## bare (111) face of copper, reaction Ta(NMe2)5 → C10H29N5Ta* + H* (by C-H scission; Ta(NMe2)5 = pentakis(dimethylamido)tantalum) at a full inhibitor layer of acetylacetone (enol) (bound by Hacac → C5H7O2* + ½ H2; 2.7 per nm²), less one molecule per cell,, 1.48 nm² cell, gas at 10 Pa
transition-state theory on optB88-vdW//r²SCAN+rVV10 results
remark: not checked against measurements; a product has no bond to the surface, and might desorb; an unconfirmed saddle; assumes that the H is carried off; the inhibitors move aside, over an unknown barrier; with estimated vibrations
log10 of the net turnover frequency in s⁻¹ at 150 °C, neglecting competing reactions: 4.1
log10 of the net turnover frequency in s⁻¹ at 250 °C, neglecting competing reactions: 3.9
log10 of the net turnover frequency in s⁻¹ at 350 °C, neglecting competing reactions: 3.4

## a-SiO2 with a surface OH coverage of 4.1 per nm², reaction O-[C3H9Si]* + ZnEt2 → O-ZnEt* + [C3H9Si]Et (ZnEt2 = diethylzinc) at a full inhibitor layer of (dimethylamino)trimethylsilane (bound by SiMe3(NMe2) + H* → SiC3H9* + C2H7N; 2.8 per nm²), less one molecule per cell,, 1.45 nm² cell, gas at 10 Pa
transition-state theory on ωB97M-V//r²SCAN+rVV10 results
remark: not checked against measurements; one patch of a glass that a learned potential made; the slab has a lower form; with estimated vibrations
log10 of the net turnover frequency in s⁻¹ at 150 °C, neglecting competing reactions: -17.8
log10 of the net turnover frequency in s⁻¹ at 250 °C, neglecting competing reactions: -14.5
log10 of the net turnover frequency in s⁻¹ at 350 °C, neglecting competing reactions: -12.3

## bare W(110), reaction HfCp2Cl2 → C10H9Cl2Hf* + H* (by C-H scission; HfCp2Cl2 = dichlorobis(cyclopentadienyl)hafnium) at a full inhibitor layer of butanethiol (bound by BuSH → C4H9* + S* + ½ H2; 2.7 per nm²), 1.48 nm² cell, gas at 10 Pa
transition-state theory on rev-vdW-DF2//r²SCAN+rVV10 results
remark: not checked against measurements; assumes that the H is carried off; the inhibitors move aside, over an unknown barrier; with estimated vibrations
log10 of the net turnover frequency in s⁻¹ at 150 °C, neglecting competing reactions: -12.2
log10 of the net turnover frequency in s⁻¹ at 250 °C, neglecting competing reactions: -10.2
log10 of the net turnover frequency in s⁻¹ at 350 °C, neglecting competing reactions: -8.8

## a-Si3N4 with 4.3 NH2/nm² and 4.3 NH/nm², reaction N-H* + MoCp2H2 → N-MoH(C5H5)2* + H2 (MoCp2H2 = bis(cyclopentadienyl)dihydridomolybdenum), 1.16 nm² cell, gas at 10 Pa
transition-state theory on r²SCAN+rVV10 results
remark: this method missed its lab check on sticking probabilities; its edge-sharing tetrahedra may be unusually reactive; one patch of a glass that a learned potential made; the slab has a lower form; with estimated vibrations
log10 of the net turnover frequency in s⁻¹ at 150 °C, neglecting competing reactions: -22.6
log10 of the net turnover frequency in s⁻¹ at 250 °C, neglecting competing reactions: -18.6
log10 of the net turnover frequency in s⁻¹ at 350 °C, neglecting competing reactions: -15.8
log10 of the net turnover frequency in s⁻¹ at 450 °C, neglecting competing reactions: -13.8

## amorphous Al2O3 with 7.2 OH per nm², reaction Mo(CO)6 → Mo(CO)5* + CO at a full inhibitor layer of ethanol (bound by EtOH + OH* → C2H5O* + H2O; 5.4 per nm²), 1.11 nm² cell, gas at 10 Pa
transition-state theory on optB88-vdW//r²SCAN+rVV10 results
remark: not checked against measurements; a higher saddle may lie on the way; a surface atom is drawn up, over an unknown barrier; an unconfirmed saddle; one patch of a glass that a learned potential made; the slab has a lower form; with estimated vibrations
log10 of the net turnover frequency in s⁻¹ at 150 °C, neglecting competing reactions: -25.7
log10 of the net turnover frequency in s⁻¹ at 250 °C, neglecting competing reactions: -20.9
log10 of the net turnover frequency in s⁻¹ at 350 °C, neglecting competing reactions: -17.5

## amorphous HfO2 with 6.7 OH per nm², reaction HfCl4 → HfCl3* + Cl* at a full inhibitor layer of butylamine (bound by BuNH2 + OH* → C4H10N* + H2O; 4.2 per nm²), less one molecule per cell,, 1.19 nm² cell, gas at 10 Pa
transition-state theory on optB88-vdW//r²SCAN+rVV10 results
remark: not checked against measurements; an unconfirmed saddle; one patch of a glass that a learned potential made; the product can fall back, so it assumes a further step that takes 1 s; with estimated vibrations
log10 of the net turnover frequency in s⁻¹ at 150 °C, neglecting competing reactions: -3.8
log10 of the net turnover frequency in s⁻¹ at 250 °C, neglecting competing reactions: -3.1
log10 of the net turnover frequency in s⁻¹ at 350 °C, neglecting competing reactions: -2.6

## TiN(100) (clean surface), reaction MoOCl4 → MoOCl3* + Cl* at a full inhibitor layer of butanal (bound by butanal → C4H7O* + ½ H2; 5.6 per nm²), less one molecule per cell,, 1.78 nm² cell, gas at 10 Pa
transition-state theory on r²SCAN+rVV10 results
remark: not checked against measurements; from a constrained structure, not a true saddle; its electronic state is in doubt; other bonds change too; the adsorbed precursor is ionized, so this holds only at about one per cell; with estimated vibrations
log10 of the net turnover frequency in s⁻¹ at 250 °C, neglecting competing reactions: 4.2
log10 of the net turnover frequency in s⁻¹ at 400 °C, neglecting competing reactions: 4.1
log10 of the net turnover frequency in s⁻¹ at 550 °C, neglecting competing reactions: 3.6

## bare Ru(0001), reaction Hf(NMe2)4 → Hf(NMe2)3* + NMe2* (Hf(NMe2)4 = tetrakis(dimethylamido)hafnium) at a full inhibitor layer of pivalic acid (bound by tBuCOOH → C5H9O2* + ½ H2; 3.8 per nm²), less one molecule per cell,, 1.57 nm² cell, gas at 10 Pa
transition-state theory on optB88-vdW//r²SCAN+rVV10 results
remark: not checked against measurements; from a constrained structure, not a true saddle; the final products' energy is unknown; the inhibitors move aside, over an unknown barrier; with estimated vibrations
log10 of the net turnover frequency in s⁻¹ at 150 °C, neglecting competing reactions: -39.2
log10 of the net turnover frequency in s⁻¹ at 250 °C, neglecting competing reactions: -33.0
log10 of the net turnover frequency in s⁻¹ at 350 °C, neglecting competing reactions: -28.7

## bare (110) face of molybdenum, reaction [C6H17N2Si]* + Mo(cht)(CO)3 → [C6H17N2Si]Mo(cht)(CO)2* + CO (Mo(cht)(CO)3 = tricarbonyl(cycloheptatriene)molybdenum) at a full inhibitor layer of bis(dimethylamino)dimethylsilane (bound by SiMe2(NMe2)2 → SiC6H17N2* + ½ H2; 2.0 per nm²), 1.54 nm² cell, gas at 10 Pa
transition-state theory on r²SCAN+rVV10 results
remark: not checked against measurements; an unconfirmed saddle; with estimated vibrations
log10 of the net turnover frequency in s⁻¹ at 150 °C, neglecting competing reactions: -16.5
log10 of the net turnover frequency in s⁻¹ at 250 °C, neglecting competing reactions: -14.1
log10 of the net turnover frequency in s⁻¹ at 350 °C, neglecting competing reactions: -12.4